Calculated properties

According to optB86b-vdW, a bilayer of GaSe-type In2SeTe (Se-In-In-Te from the bottom) in AbbA AccA stacking (sites lettered from the bottom, anions in capitals) (remark: not checked against measurements; sensitive to the choice of valence shells) has a ΔE w.r.t. AbbA BaaB stacking of 96.36 meV per unit cell and a vdW gap d_vdW (atomic plane to atomic plane) of 3.926 Å.